With DFT-PBEsol, we obtain for CdIn2Se4 (P-42m) (-1.2% uniaxial strain along [100]) an energy relative to the unstrained cell of 0.320 meV/atom and a uniaxial stress, positive in tension of -0.284 GPa.
Calculations on lithium bisulfide (No. 26) (under uniaxial strain of -1% in the [010] direction) with MACE-MPA-0 (machine-learned potential) yield an energy relative to the unstrained cell of 0.175 meV/atom and a uniaxial stress, positive in tension of -0.359 GPa.
With DFT (r2SCAN), we obtain for dicalcium stannate (No. 55) (under uniaxial strain of -0.5% in the [001] direction) an energy relative to the unstrained cell of 0.222 meV/atom and a uniaxial stress, positive in tension of -1.097 GPa.
Calculations on Co4GeSi3 (R3) (+1% uniaxial strain along [0001]) with MACE-MPA-0 (machine-learned potential) yield an energy relative to the unstrained cell of 1.056 meV/atom and a uniaxial stress, positive in tension of 3.018 GPa.
With WC, we obtain for Cd4HgS5 (No. 44) (+3% equibiaxial strain in (001)) (remark: doubtful: it includes the strain energy of another functional's geometry) an energy relative to the unstrained cell of 5.829 meV/atom.
Calculations on FePt2Ni5 (P4/mmm) (-0.75% biaxial strain in the (001) plane) with PET-OMat-S (machine-learned potential) yield an energy relative to the unstrained cell of 1.034 meV/atom and a mean in-plane stress, positive in tension of -1.819 GPa.
Calculations on PbSi2C3 (No. 186) (+1.5% equibiaxial strain in (11-20)) with DFT-PBEsol yield an energy relative to the unstrained cell of 6.852 meV/atom and a mean in-plane stress, positive in tension of 5.771 GPa.
Calculations on titanium(III) nitride (+2.4% equibiaxial strain in (001)) with MEAM (force field) yield an energy relative to the unstrained cell of 21.84 meV/atom and a mean in-plane stress, positive in tension of 14.34 GPa.